Within DFT-r2SCAN, YCuZnP2 (P3m1) is found to have an electron effective mass in the ab plane of 0.40 mₑ and an effective mass of electrons along the crystallographic c axis of 0.34 mₑ.